Calculated properties

| formula | case | theory | remark | effective correlation energy U_eff at charge state 0 [eV] |
|---|---|---|---|---|
| interstitially incorporated H close to where the SiO2 film meets the 4H-SiC(11-20) substrate | depth of 0.1 Å in amorphous SiO2 from interface 1, 1 C neighbor(s) in charge state +1, 2 Si neighbor(s) in charge state -1 | HSE | one site in one model; its depth differs with its charge; this method missed its lab check | 0.35 |